Simulation summary

Q: What does DFT-r2SCAN give for TiSi<sub>2</sub> (Strukturbericht C54), (113) twin boundary, Ag on Ti site (substituting on the most open Ti site, one solute atom per 0.72 nm², with a the shortest axis and c the longest) (remark: not checked against measurements)?
A: The segregation energy from a substitutional site in bulk TiSi2 (negative if bound) is -0.95 eV.